| compound | system | method | remark | thermochemical threshold Eth(0 K) [eV] |
|---|---|---|---|---|
| gas-phase dissociative ionization e⁻ + As(iPr)Cl2 → AsCl2 + iPr⁺ + 2 e⁻ | - | PBE0-D3(BJ)//ωB97X-D3(BJ) | not checked against measurements | 9.78 |
| CF2CHO + F⁺ + 2e⁻ channel in the electron ionization of gas-phase CF3CHO | parent molecule: trifluoroacetaldehyde | B2GP-PLYP-D3(BJ)//ωB97X-D3(BJ) | this method's mean absolute error is over its lab check's limit | 22.18 |
| electron-induced dipolar dissociation of gaseous CH2=NH into H⁻ and HCNH⁺ | parent molecule: methanimine | PBE0-D3(BJ)//ωB97X-D3(BJ) | not checked against measurements | 10.58 |
| the gas-phase dissociative ionization e⁻ + RuEt(CO) → Ru(CO)⁺ + C2H5 + 2 e⁻ | - | ωB97M-V//ωB97X-D3(BJ) | not checked against measurements | 9.81 |
| the gas-phase dissociative electron attachment e⁻ + NiCl(OH) → Ni(OH) + Cl⁻ | - | B2GP-PLYP-D3(BJ)//ωB97X-D3(BJ) | not checked against measurements; spin-contaminated; an electronic state is unsure | 1.01 |
| dissociative attachment process e + SbClBr → Cl + SbBr⁻ in the gas phase | - | B2GP-PLYP-D3(BJ)//ωB97X-D3(BJ) | not checked against measurements | 1.61 |
| the gas-phase dissociative ionization e⁻ + W(C2Me2)(CO)4 → W(C2Me2)(CO)3 + CO⁺ + 2 e⁻ | C2Me2: 2-butyne | PBE0-D3(BJ)//ωB97X-D3(BJ) | not checked against measurements | 15.99 |
| the gas-phase ion-pair formation e⁻ + GeOBr → GeBr⁺ + O⁻ + e⁻ | - | B2GP-PLYP-D3(BJ)//ωB97X-D3(BJ) | not checked against measurements | 9.81 |
| electron-impact fragmentation of InHFCl gas into the cation InFCl⁺ and the atomic anion H⁻ | - | B2GP-PLYP-D3(BJ)//ωB97X-D3(BJ) | not checked against measurements | 10.81 |
| CF3CHCF3 + H⁺ + 2e⁻ channel in the electron ionization of gas-phase CF3CH2CF3 | parent molecule: 1,1,1,3,3,3-hexafluoropropane | B2GP-PLYP-D3(BJ)//ωB97X-D3(BJ) | this method's mean absolute error is over its lab check's limit | 17.98 |
| dissociative attachment process e + RuHCl3 → H + RuCl3⁻ in the gas phase | - | ωB97M-V//ωB97X-D3(BJ) | not checked against measurements; a ground state's spin is unsure | -1.54 |
| gas-phase dissociative ionization e⁻ + Rh(thd)(CO)2 → Rh(thd)(CO)⁺ + CO + 2 e⁻ | thd: 2,2,6,6-tetramethyl-3,5-heptanedionato | r2SCAN-D4//ωB97X-D3(BJ) | not checked against measurements | 9.77 |
| dissociation of an isolated ZrOI2 molecule into ZrI2 and O⁻ upon capture of a free electron | - | CCSD(T)//ωB97X-D3(BJ) | not checked against measurements | 6.36 |
| TiCl2Br + Cl⁺ + 2e⁻ channel in the electron ionization of gas-phase TiCl3Br | - | B2GP-PLYP-D3(BJ)//ωB97X-D3(BJ) | not checked against measurements | 16.94 |
| gas-phase dissociative ionization e⁻ + Si(iBu)F3 → SiF3 + iBu⁺ (rearranged) + 2 e⁻ | - | r2SCAN-D4//ωB97X-D3(BJ) | not checked against measurements | 10.36 |
| IrCl3 + F⁺ + 2e⁻ channel in the electron ionization of gas-phase IrFCl3 | - | r2SCAN-D4//ωB97X-D3(BJ) | not checked against measurements | 21.10 |
| the gas-phase ion-pair formation e⁻ + PH2(OSiMe3) → PH(OSiMe3)⁺ + H⁻ + e⁻ | - | PBE0-D3(BJ)//ωB97X-D3(BJ) | not checked against measurements | 10.05 |
| dissociative attachment process e + TiCl2(OH)2 → Cl + TiCl(OH)2⁻ in the gas phase | - | PBE0-D3(BJ)//ωB97X-D3(BJ) | not checked against measurements; a ground state's spin is unsure | 3.36 |
| gas-phase ion-pair formation e⁻ + SiMe2(SH) → SiMe2⁺ + SH⁻ + e⁻ | - | ωB97M-V//ωB97X-D3(BJ) | not checked against measurements | 8.22 |
| gas-phase dissociative electron attachment e⁻ + tmeda → CH3NCH2CH2N(CH3)2 + CH3⁻ | parent molecule: tetramethylethylenediamine | CCSD(T)//ωB97X-D3(BJ) | not checked against measurements | 3.22 |
| the gas-phase ion-pair formation e⁻ + EtNH2 → NH2CH2CH2⁺ (rearranged) + H⁻ + e⁻ | parent molecule: ethylamine | PBE0-D3(BJ)//ωB97X-D3(BJ) | not checked against measurements | 8.85 |
| gas-phase DEA channel TaCl(OH) + e⁻ → TaCl + OH⁻ | - | PBE0-D3(BJ)//ωB97X-D3(BJ) | not checked against measurements; includes a large, rough spin-orbit shift; a ground state's spin is unsure | 4.13 |
| gas-phase DEA channel GeCl(OH)2 + e⁻ → GeCl(OH) + OH⁻ | - | CCSD(T)//ωB97X-D3(BJ) | not checked against measurements | 0.32 |
| ZrCl3⁻ formation through loss of neutral CF3 in DEA to gaseous Zr(CF3)Cl3 | - | r2SCAN-D4//ωB97X-D3(BJ) | not checked against measurements; a ground state's spin is unsure | 1.38 |